{"formula": "TiWP2", "sg": "Imm2", "case": "(105) surface", "xc": "r2SCAN", "E_surf [J m-2]": 2.20}
{"formula": "LiSiBO4(101)", "sg": "I-4, No. 82", "xc": "r2SCAN+rVV10", "remark": "may be polar", "E_surf [J m-2]": 1.42}
{"formula": "FeNi5(310)", "sg": "C2/m, No. 12", "xc": "r2SCAN", "E_surf [J m-2]": 2.16}
{"formula": "Cd2GeO4(211)", "sg": "Fd-3m, No. 227", "xc": "r2SCAN", "remark": "perhaps lowered by a distortion", "E_surf [J m-2]": 0.94}
{"formula": "HfMn3(10-10)", "sg": "P3m1, No. 156", "xc": "r2SCAN", "E_surf [J m-2]": 1.97}
{"formula": "Y3Cu2(101)", "sg": "Cmmm, No. 65", "xc": "r2SCAN", "E_surf [J m-2]": 1.17}
{"formula": "Ti4BN2", "sg": "Cmcm", "case": "(131) surface", "xc": "r2SCAN", "E_surf [J m-2]": 2.41}
{"formula": "NaCl(110)", "xc": "r2SCAN", "E_surf [J m-2]": 0.32, "measured": "NaCl (Fm-3m): surface energy 0.3 J/m² (in air, splitting)"}
{"formula": "Ti3Se4", "sg": "Cmm2", "case": "(201) surface", "xc": "r2SCAN", "E_surf [J m-2]": 0.44}
{"formula": "NaAsF6(210)", "sg": "Fm-3m, No. 225", "xc": "r2SCAN", "E_surf [J m-2]": 0.18}
{"formula": "MgSO4(011)", "sg": "Pnma, No. 62", "xc": "r2SCAN+rVV10", "E_surf [J m-2]": 0.78}
{"formula": "C6F8(10-2)", "sg": "P2_1/c, No. 14", "xc": "r2SCAN+D4", "E_surf [J m-2]": 0.08}
{"formula": "Na2ZrGe2O7", "sg": "P-1", "case": "(110) surface", "xc": "r2SCAN", "E_surf [J m-2]": 0.90}
{"formula": "NaAu4F5(310)", "sg": "I4/m, No. 87", "xc": "r2SCAN+rVV10", "remark": "perhaps lowered by a distortion", "E_surf [J m-2]": 0.28}
{"formula": "ZrNbGa(21-30)", "sg": "P6_3/mmc, No. 194", "xc": "r2SCAN", "E_surf [J m-2]": 2.10}
{"formula": "Ag3ZrTe4(11-1)", "sg": "Pm, No. 6", "xc": "r2SCAN", "E_surf [J m-2]": 0.14}
{"formula": "Na4Mg(SCN)6", "sg": "P-31c", "case": "(10-10) surface", "xc": "r2SCAN", "E_surf [J m-2]": 0.19}
{"formula": "CdCN2(11-20)", "sg": "R-3m, No. 166", "xc": "r2SCAN", "E_surf [J m-2]": 0.57}
{"formula": "GdMgSn(114)", "sg": "I4/mmm, No. 139", "xc": "r2SCAN", "E_surf [J m-2]": 1.01}
{"formula": "NaBaBi", "sg": "P-62m", "case": "(11-21) surface", "xc": "r2SCAN", "E_surf [J m-2]": 0.50}
{"formula": "La2Mn3Cu9Sb7(12-31)", "sg": "P-6, No. 174", "xc": "r2SCAN", "E_surf [J m-2]": 0.72}
{"formula": "Mg3Ru2", "sg": "P4132", "case": "(110) surface", "xc": "r2SCAN", "E_surf [J m-2]": 1.40}
{"formula": "Li2Sr2Nb3O10", "sg": "I4/mmm", "case": "(100) surface", "xc": "r2SCAN", "E_surf [J m-2]": 1.03}
{"formula": "wurtzite-derived orthorhombic ZnSnN2(120)", "sg": "Pna2_1, No. 33", "xc": "r2SCAN+rVV10", "E_surf [J m-2]": 1.79}